{"formula": "yttrium-substituted ZrO2 in the ferroelectric o-phase (Pca21) with a cation doping level of 6.25%, a compensating vacancy concentration of 1.56% of O sites and sequential dopant filling of adjacent (001) cation layers", "case": "stress-free, Zr30Y2O63 cell, lowest unconstrained path found for polarization reversal in 32 formula units", "xc": "DFT-r2SCAN", "remark": "not checked against measurements", "barrier height for polarization switching [meV per formula unit]": 16.2}
{"formula": "wurtzite GaN with Lu on 16.7% of the cation sites", "case": "(0001) film at +1% biaxial strain, one quasi-random Ga40Lu8N48 cell, uniform polarization reversal through the layered hexagonal structure", "xc": "DFT (LDA)", "remark": "not checked against measurements", "barrier height for polarization switching [meV per formula unit]": 400.4, "end-point energy difference of the switching path (final minus initial) at fixed dopant arrangement [meV per formula unit]": 1.1, "switched charge density along c divided by two (Ps) [μC/cm²]": 121.0}
{"formula": "polar orthorhombic (Pca21) ZrO2 with Y on 6.25% of the cation sites and Ta on 6.25% of the cation sites", "case": "stress-free, one quasi-random Zr28Y2Ta2O64 cell, uniform polarization reversal with oxygen crossing the cation planes, through Pbcm", "xc": "DFT-PBEsol", "remark": "not checked against measurements", "barrier height for polarization switching [meV per formula unit]": 131.6, "end-point energy difference of the switching path (final minus initial) at fixed dopant arrangement [meV per formula unit]": -0.3, "switched charge density along c divided by two (Ps) [μC/cm²]": 66.6}
{"formula": "polar orthorhombic (Pca21) HfO2 with Fe on 12.5% of the cation sites and compensating vacancies on 3.12% of the O sites", "case": "stress-free, one quasi-random Hf28Fe4O62 cell, uniform polarization reversal with the polar and spacer layers swapping roles", "xc": "DFT-PBEsol", "remark": "not checked against measurements; an electronic state is unsure; another path to the same state is lower", "barrier height for polarization switching [meV per formula unit]": 117.1}
{"formula": "wurtzite AlN with 8.33% Mg and 4.17% Ta on the cation sublattice", "case": "stress-free, one quasi-random Al42Mg4Ta2N48 cell, uniform polarization reversal through the layered hexagonal structure", "xc": "DFT-r2SCAN", "remark": "not checked against measurements", "barrier height for polarization switching [meV per formula unit]": 183.2, "end-point energy difference of the switching path (final minus initial) at fixed dopant arrangement [meV per formula unit]": 3.5, "switched charge density along c divided by two (Ps) [μC/cm²]": 129.9}
{"formula": "Gd/Ta co-substituted Pca2₁ ZrO2 (Gd on 3.12% of cation sites, Ta on 3.12% of cation sites)", "case": "stress-free, one quasi-random Zr30GdTaO64 cell, uniform polarization reversal with oxygen crossing the cation planes, through Pbcm", "xc": "DFT-r2SCAN", "remark": "not checked against measurements", "barrier height for polarization switching [meV per formula unit]": 141.6, "end-point energy difference of the switching path (final minus initial) at fixed dopant arrangement [meV per formula unit]": 0.2, "switched charge density along c divided by two (Ps) [μC/cm²]": 68.1}
{"formula": "polar orthorhombic (Pca21) HfO2 with Ce on 12.5% of the cation sites", "case": "stress-free, one quasi-random Hf28Ce4O64 cell, lowest unconstrained path found for polarization reversal in 32 formula units", "xc": "HSE06 on r2SCAN+rVV10 geometries", "remark": "not checked against measurements; its saddle is one of uniform reversal", "barrier height for polarization switching [meV per formula unit]": 54.2}
{"formula": "Hf0.5Zr0.5O2 (polar orthorhombic Pca2₁) doped with Ga on 6.25% of the cation sublattice and charge-balanced by vacancies on 1.56% of O sites", "case": "(111) film at 0% biaxial strain, one quasi-random Hf15Zr15Ga2O63 cell, uniform polarization reversal through the tetragonal structure", "xc": "r2SCAN+rVV10", "remark": "not checked against measurements; the tetragonal structure is distorted", "barrier height for polarization switching [meV per formula unit]": 45.3, "end-point energy difference of the switching path (final minus initial) at fixed dopant arrangement [meV per formula unit]": 35.2, "switched charge density along c divided by two (Ps) [μC/cm²]": 44.7, "out-of-plane spontaneous polarization [μC/cm²]": 26.0}
{"formula": "Gd-substituted wurtzite GaN (16.7% cation-site substitution)", "case": "stress-free, one quasi-random Ga40Gd8N48 cell, lowest unconstrained path found for polarization reversal in 48 formula units", "xc": "DFT-r2SCAN", "remark": "not checked against measurements", "barrier height for polarization switching [meV per formula unit]": 85.2}
{"formula": "wurtzite AlN with B on 8.33% of the cation sites", "case": "(0001) film at 0% biaxial strain, one quasi-random Al44B4N48 cell, lowest unconstrained path found for polarization reversal in 48 formula units", "xc": "DFT-PBEsol", "remark": "not checked against measurements", "barrier height for polarization switching [meV per formula unit]": 84.1}
{"formula": "wurtzite AlN with substitutional Hf (4.17% of cations) and substitutional C (4.17% of anions)", "case": "stress-free, one quasi-random Al46Hf2C2N46 cell, lowest unconstrained path found for polarization reversal in 48 formula units", "xc": "DFT-r2SCAN", "remark": "not checked against measurements", "barrier height for polarization switching [meV per formula unit]": 79.7}
{"formula": "noncentrosymmetric orthorhombic Pca2₁ polymorph of Hf0.5Zr0.5O2", "case": "(111) film at 0% biaxial strain, one quasi-random Hf16Zr16O64 cell, lowest unconstrained path found for polarization reversal in 32 formula units", "xc": "HSE06 on r2SCAN+rVV10 geometries", "remark": "not checked against measurements", "barrier height for polarization switching [meV per formula unit]": 67.6}
{"formula": "Sc/Nb co-substituted Pca2₁ ZrO2 (Sc on 12.5% of cation sites, Nb on 12.5% of cation sites)", "case": "stress-free, one quasi-random Zr24Sc4Nb4O64 cell, uniform polarization reversal with oxygen crossing the cation planes, through Pbcm", "xc": "r2SCAN+rVV10", "remark": "not checked against measurements", "barrier height for polarization switching [meV per formula unit]": 119.0, "end-point energy difference of the switching path (final minus initial) at fixed dopant arrangement [meV per formula unit]": 1.0, "switched charge density along c divided by two (Ps) [μC/cm²]": 67.0}
{"formula": "wurtzite AlN with Gd on 8.33% of the cation sites", "case": "(0001) film at -3% biaxial strain, one quasi-random Al44Gd4N48 cell, lowest unconstrained path found for polarization reversal in 48 formula units", "xc": "r2SCAN+rVV10", "remark": "not checked against measurements", "barrier height for polarization switching [meV per formula unit]": 73.9}
{"formula": "La-substituted wurtzite Al0.75Sc0.25N (8.33% cation-site substitution)", "case": "(0001) film at +3% biaxial strain, one quasi-random Al32Sc12La4N48 cell, lowest unconstrained path found for polarization reversal in 48 formula units", "xc": "DFT-r2SCAN", "remark": "not checked against measurements", "barrier height for polarization switching [meV per formula unit]": 46.2}
{"formula": "Y–Ge co-doped polar o-phase ZrO2 (Pca2_1) with Y on 6.25% and Ge on 3.12% of cation sites, compensated by vacancies on 1.56% of O sites", "case": "stress-free, one quasi-random Zr29Y2GeO63 cell, uniform polarization reversal through the tetragonal structure", "xc": "r2SCAN+rVV10", "remark": "not checked against measurements", "barrier height for polarization switching [meV per formula unit]": 31.9, "end-point energy difference of the switching path (final minus initial) at fixed dopant arrangement [meV per formula unit]": 26.8, "switched charge density along c divided by two (Ps) [μC/cm²]": 43.7}
{"formula": "wurtzite Al0.67Sc0.33N with P on 8.33% of the anion sites", "case": "stress-free, one quasi-random Al32Sc16P4N44 cell, lowest unconstrained path found for polarization reversal in 48 formula units", "xc": "HSE06 on r2SCAN+rVV10 geometries", "remark": "not checked against measurements", "barrier height for polarization switching [meV per formula unit]": 54.3}
{"formula": "polar orthorhombic (Pca21) Hf0.5Zr0.5O2 with Sc on 6.25% of the cation sites and F on 3.12% of the anion sites", "case": "stress-free, one quasi-random Hf15Zr15Sc2O62F2 cell, uniform polarization reversal through the tetragonal structure", "xc": "DFT (LDA)", "remark": "not checked against measurements", "barrier height for polarization switching [meV per formula unit]": 58.6, "end-point energy difference of the switching path (final minus initial) at fixed dopant arrangement [meV per formula unit]": 8.0, "switched charge density along c divided by two (Ps) [μC/cm²]": 53.8}
{"formula": "polar o-phase of ZrO2 (Pca2_1) with Ge substituting 6.25% of the cations and 1.56% of the O sites left vacant without charge compensation", "case": "stress-free, one quasi-random Zr30Ge2O63 cell, uniform polarization reversal with the polar and spacer layers swapping roles", "xc": "HSE06 on r2SCAN+rVV10 geometries", "remark": "not checked against measurements", "barrier height for polarization switching [meV per formula unit]": 32.2}
{"formula": "polar orthorhombic (Pca21) Hf0.5Zr0.5O2 with Ge on 6.25% of the cation sites", "case": "(111) film at +2% biaxial strain, one quasi-random Hf15Zr15Ge2O64 cell, lowest unconstrained path found for polarization reversal in 32 formula units", "xc": "r2SCAN+rVV10", "remark": "not checked against measurements", "barrier height for polarization switching [meV per formula unit]": 18.9}
{"formula": "Hf0.5Zr0.5O2 (polar orthorhombic Pca2₁) doped with Mg on 3.12% of the cation sublattice and charge-balanced by vacancies on 1.56% of O sites", "case": "(111) film at 0% biaxial strain, one quasi-random Zr16Hf15MgO63 cell, lowest unconstrained path found for polarization reversal in 32 formula units", "xc": "DFT (LDA)", "remark": "not checked against measurements; its saddle is one of uniform reversal", "barrier height for polarization switching [meV per formula unit]": 38.3}
{"formula": "wurtzite GaN with 12.5% Zn and 4.17% Mo on the cation sublattice", "case": "stress-free, one quasi-random Ga40Zn6Mo2N48 cell, lowest unconstrained path found for polarization reversal in 48 formula units", "xc": "DFT-PBEsol", "remark": "not checked against measurements", "barrier height for polarization switching [meV per formula unit]": 95.2}
{"formula": "ZrO2 (polar orthorhombic Pca2₁) doped with Mg on 3.12% of the cation sublattice and charge-balanced by vacancies on 1.56% of O sites", "case": "(001) film at +3% biaxial strain, one quasi-random Zr31MgO63 cell, uniform polarization reversal with oxygen crossing the cation planes, through Pbcm", "xc": "r2SCAN+rVV10", "remark": "not checked against measurements", "barrier height for polarization switching [meV per formula unit]": 142.2, "end-point energy difference of the switching path (final minus initial) at fixed dopant arrangement [meV per formula unit]": 0.0, "switched charge density along c divided by two (Ps) [μC/cm²]": 72.1}
{"formula": "Nd-substituted wurtzite GaN (8.33% cation-site substitution)", "case": "stress-free, one quasi-random Ga44Nd4N48 cell, uniform polarization reversal through the layered hexagonal structure", "xc": "r2SCAN+rVV10", "remark": "not checked against measurements", "barrier height for polarization switching [meV per formula unit]": 431.6, "end-point energy difference of the switching path (final minus initial) at fixed dopant arrangement [meV per formula unit]": 0.9, "switched charge density along c divided by two (Ps) [μC/cm²]": 126.8}